DFT results

r²SCAN+D3(BJ)-ATM run on 2H-TaS2 in P63/mmc, sheet, 3 layers finished: density of states within about 0.2 eV of the Fermi energy = 0.728 states/eV per atom
PBEsol run on orthorhombic CrB, (001) facet, 8.7 Å film (remark: doubtful) finished: density of states within about 0.2 eV of the Fermi energy = 0.933 states/eV per atom
LDA run on NiSi2 in Fm-3m, (111) surface, 18.7 Å film finished: density of states within about 0.2 eV of the Fermi energy = 0.310 states/eV per atom
PBE run on ZrSi, (010) film, about 8 Å thick finished: density of states within about 0.2 eV of the Fermi energy = 0.477 states/eV per atom
PBE run on NbTaC2 in R-3m, rhombohedral finished: density of states within about 0.2 eV of the Fermi energy = 0.331 states/eV per atom, average electron speed at the Fermi level = 7.701 10⁵ m/s
vdW-DF2 run on InAuPdPt in Pmm2, orthorhombic, (110) facet, 9.5 Å film finished: density of states within about 0.2 eV of the Fermi energy = 0.371 states/eV per atom
PBEsol run on Mg3Au, (0001) film, about 8 Å thick, with Hg for the outermost Mg finished: density of states within about 0.2 eV of the Fermi energy = 0.395 states/eV per atom
r²SCAN+rVV10 run on BiPd2Sb in P-6m2, hexagonal, (11-20) facet, 10.5 Å film finished: density of states within about 0.2 eV of the Fermi energy = 0.479 states/eV per atom
PBEsol run on Mo6Ti in C2/m, monoclinic, (100) facet, 8.9 Å film finished: density of states within about 0.2 eV of the Fermi energy = 0.736 states/eV per atom
RPBE run on Sn6Ge3PbSi2 in C2, monoclinic, (100) facet, 6.6 Å film finished: density of states within about 0.2 eV of the Fermi energy = 0.405 states/eV per atom
LDA run on Janus PtSSe in P3m1, sheet, 4 layers (remark: doubtful) finished: density of states within about 0.2 eV of the Fermi energy = 0.163 states/eV per atom
PBEsol run on TiHfSi2 in Pmn21, orthorhombic finished: density of states within about 0.2 eV of the Fermi energy = 0.270 states/eV per atom